Within r²SCAN, CaSn<sub>2</sub> (Fd-3m, cubic) (remark: doubtful) is found to have a density of electronic states g(E) within roughly 0.2 eV on either side of the Fermi level of 0.089 states/eV per atom. Within rSCAN, TiAuAg<sub>2</sub> (I4/mmm, tetragonal) (remark: doubtful: it relaxed to a cell whose proportions differ from the given one's by over 8%) is found to have a density of electronic states g(E) within roughly 0.2 eV on either side of the Fermi level of 0.750 states/eV per atom, an average band velocity magnitude at E<sub>F</sub> of 3.251 10⁵ m/s, a degree of spin polarisation around E<sub>F</sub> of 53.73 % and a maximum site-projected spin moment of 1.021 Bohr magnetons. TiNi2 (Cmcm) (-1% uniaxial strain along [010]) was studied in r²SCAN (remark: doubtful: the average over energy may be far from the value at the Fermi level itself, and can even change the other way), where its density of electronic states g(E) within roughly 0.2 eV on either side of the Fermi level equals 0.863 states/eV per atom. Cu<sub>2</sub>Te<sub>2</sub>S (C2/m, monoclinic) (+3% (001) biaxial strain) was studied in PBEsol, where its density of electronic states g(E) within roughly 0.2 eV on either side of the Fermi level equals 0.464 states/eV per atom, its strain energy equals 5.514 meV/atom and its avg. in-plane stress (+ = tension) equals 1.334 GPa. Within HISS, ZnLaSn (I4/mmm, tetragonal) (remark: doubtful: the average over energy may be far from the value at the Fermi level itself, and can even change the other way) is found to have a density of electronic states g(E) within roughly 0.2 eV on either side of the Fermi level of 0.326 states/eV per atom. Within PBEsol, Hf2CrN3 (Immm) is found to have a density of electronic states g(E) within roughly 0.2 eV on either side of the Fermi level of 0.301 states/eV per atom, a degree of spin polarisation around E<sub>F</sub> of -25.10 % and a maximum site-projected spin moment of 2.124 Bohr magnetons. HfMoSe2Te2 (P-6m2) (on the lattice of TiMoSe2Te2) was studied in rVV10+SOC, where its density of electronic states g(E) within roughly 0.2 eV on either side of the Fermi level equals 0.571 states/eV per atom. Within r²SCAN, CaYS<sub>2</sub> (P4/mmm, tetragonal) is found to have a density of electronic states g(E) within roughly 0.2 eV on either side of the Fermi level of 0.268 states/eV per atom, an average band velocity magnitude at E<sub>F</sub> of 8.384 10⁵ m/s, a directionally averaged bare plasma frequency of 4.982 eV, a bare in-plane plasma frequency ω<sub>p</sub>,ab of 5.092 eV, an ω<sub>p</sub> ∥ c of 4.755 eV and a direction-averaged ρλ of 17.41 10⁻¹⁶ Ω m². Ti<sub>2</sub>ZrNi (P4/mmm, tetragonal) (cell parameters taken from Ti<sub>2</sub>NbNi) was studied in HSE06, where its density of electronic states g(E) within roughly 0.2 eV on either side of the Fermi level equals 0.571 states/eV per atom and its average band velocity magnitude at E<sub>F</sub> equals 3.724 10⁵ m/s. ZrPt<sub>2</sub>Se<sub>3</sub>Te<sub>3</sub> (P3m1, trigonal) was studied in rVV10, where its density of electronic states g(E) within roughly 0.2 eV on either side of the Fermi level equals 0.275 states/eV per atom, its arithmetic mean of the Voigt and Reuss shear moduli equals 26.78 GPa, its isotropic Young's modulus in the Voigt–Reuss–Hill (VRH) scheme equals 67.24 GPa, its elastic stiffness coefficient c<sub>11</sub> equals 118.6 GPa, its elastic stiffness coefficient c<sub>12</sub> equals 35.24 GPa and its elastic stiffness coefficient c<sub>13</sub> equals 27.08 GPa. ZrPd2P2 (P-3m1) was studied in PBEsol, where its density of electronic states g(E) within roughly 0.2 eV on either side of the Fermi level equals 0.621 states/eV per atom, its arithmetic mean of the Voigt and Reuss shear moduli equals 60.31 GPa, its isotropic Young's modulus in the Voigt–Reuss–Hill (VRH) scheme equals 161.1 GPa, its elastic stiffness coefficient c<sub>11</sub> equals 234.2 GPa, its elastic stiffness coefficient c<sub>12</sub> equals 114.8 GPa and its elastic stiffness coefficient c<sub>13</sub> equals 137.1 GPa. Within vdW-DF-cx, YScGa (P4/nmm, tetragonal) (cell parameters taken from YScSn) is found to have a density of electronic states g(E) within roughly 0.2 eV on either side of the Fermi level of 1.499 states/eV per atom. Within r2SCAN+D3(BJ)-ATM, GaAlNAs (P3m1, trigonal) (under 3 GPa pressure) is found to have a density of electronic states g(E) within roughly 0.2 eV on either side of the Fermi level of 0.109 states/eV per atom, a directionally averaged bare plasma frequency of 2.328 eV, a bare in-plane plasma frequency ω<sub>p</sub>,ab of 2.520 eV, an ω<sub>p</sub> ∥ c of 1.884 eV, a direction-averaged ρλ of 50.16 10⁻¹⁶ Ω m² and a ρλ perpendicular to the c-axis of 40.28 10⁻¹⁶ Ω m². Cd6Ga2N (Fm-3m) (on the lattice of Mg6Ga2N) was studied in LDA, where its density of electronic states g(E) within roughly 0.2 eV on either side of the Fermi level equals 0.334 states/eV per atom. Ta3Pd (Cmmm) was studied in vdW-DF-cx, where its density of electronic states g(E) within roughly 0.2 eV on either side of the Fermi level equals 0.930 states/eV per atom and its average band velocity magnitude at E<sub>F</sub> equals 4.172 10⁵ m/s. Within MS-B86bl, Cu<sub>2</sub>In (Cmcm, orthorhombic) (+1.5% (001) biaxial strain) is found to have a density of electronic states g(E) within roughly 0.2 eV on either side of the Fermi level of 0.277 states/eV per atom.